DFT results

At the r2SCAN level, TiCrC₂ [P6₃/mmc] shows a shear modulus of 195 GPa and a Young's modulus of 473 GPa.

According to r2SCAN, CdPdF6 [R-3] has a shear modulus of 18 GPa and a Young's modulus of 45 GPa.

At the r2SCAN level, Co₅Ni [P4/mmm] shows a shear modulus of 77 GPa and a Young's modulus of 205 GPa.

At the r2SCAN level, RbNb₂WRe₃Te₆ [Pm] shows a shear modulus of 13 GPa and a Young's modulus of 32 GPa.

At the r2SCAN level, LiCr(CO₃)₂ [R-3] shows a shear modulus of 55 GPa and a Young's modulus of 135 GPa.

At the PBE level, Al₃CrO₆ [R-3] shows a shear modulus of 133.1 GPa and a Young's modulus of 334 GPa.

According to r²SCAN+rVV10, YCoTe [F-43m] has a shear modulus of 60 GPa and a Young's modulus of 153 GPa.

At the r²SCAN+U level, CrReO₄F₂ [P1] shows a shear modulus of 55.9 GPa and a Young's modulus of 115 GPa.

At the r2SCAN level, LiIn₅Se₈ [P-42m] shows a shear modulus of 15 GPa and a Young's modulus of 38 GPa.

At the r²SCAN+U level, FeOsO₄ [P2/c] shows a shear modulus of 99 GPa and a Young's modulus of 257 GPa.

At the r2SCAN level, Ca₂Ir₂Ge [Immm] shows a shear modulus of 44 GPa and a Young's modulus of 116 GPa.

At the r2SCAN level, ScAu8 [I4/mmm] shows a shear modulus of 17 GPa and a Young's modulus of 50 GPa.

At the PBE level, rocksalt LaN [Fm-3m] shows a shear modulus of 67 GPa and a Young's modulus of 171 GPa.

Measurements on V2O3 (α-Al2O3 type (trigonal), R-3c) find a shear modulus of 80.18 GPa (single crystal, 273 K, Hill average, ultrasonic pulse). According to r²SCAN+U, V2O3 [C2/c] has a shear modulus of 97.6 GPa and a Young's modulus of 255 GPa.

According to r2SCAN, LiMgAlF₆ [P4₂nm] has a shear modulus of 53.4 GPa and a Young's modulus of 134 GPa.

According to PBE, LaCoSb₂ [P4/nmm] has a shear modulus of 37.6 GPa and a Young's modulus of 95 GPa.

According to r2SCAN, LiEuF3 [Pm-3m] has a shear modulus of 56.1 GPa and a Young's modulus of 139 GPa.

According to PBE, Na₃BS₃ [C2/c] has a shear modulus of 12.5 GPa and a Young's modulus of 30 GPa.

At the r2SCAN level, weissbergite (TlSbS₂) shows a shear modulus of 9 GPa and a Young's modulus of 23 GPa.

At the r²SCAN+rVV10 level, Ba4Mo9S22 [P-1] shows a shear modulus of 20 GPa and a Young's modulus of 53 GPa.

According to r2SCAN, BaRu₂Ge₂ [I4/mmm] has a shear modulus of 50 GPa and a Young's modulus of 119 GPa.

According to r2SCAN, Sc(HF₂)F₂ [C2/m] has a shear modulus of 20 GPa and a Young's modulus of 49 GPa.

At the r2SCAN level, MgVS₂ [R-3m] shows a shear modulus of 58 GPa and a Young's modulus of 143 GPa.

At the r2SCAN level, RhPtCd₂H₂ [P4/mmm] shows a shear modulus of 43 GPa and a Young's modulus of 117 GPa.